We ran HSE06 ΔSCF on r²SCAN+rVV10 geometries on a surface Hf atom (bonded to 5 O and F, and to F of the adsorbate; 3.2 Å below the adsorbate-free surface's top heavy atom) beside reacted HF (split into F (on Hf) and H (on O)) on amorphous HfO2 with 6.7 F per nm² (coverage 0.84 per nm²) (remark: its lab check passed, but had no case like this; one small patch, and a learned potential made the glass; the surface is metastable, as it has a lower form; other products may be lower; less sure for a transition metal in a compound) and found that its core-level Hf 4f7/2 binding-energy shift (relative to the substrate's own line) is 0.52 eV.